Simulation summary

According to HSE06, Fe substituting for In in bixbyite indium(III) oxide (space group Ia-3) (charge +2, spin 3/2, on the In site with 6 O at a mean 2.18 Å, about S6 symmetry, nucleus: In with 6 O at 2.13 to 2.23 Å, 6.35 Å from the atom with the most spin, mean of 6 alike) (remark: the isotropic part lacks core polarization) has an isotropic part of the ¹¹⁵In hyperfine interaction of 1.00 MHz and an axial hyperfine parameter b for indium-115 (with A∥ = a + 2b) of 0.07 MHz.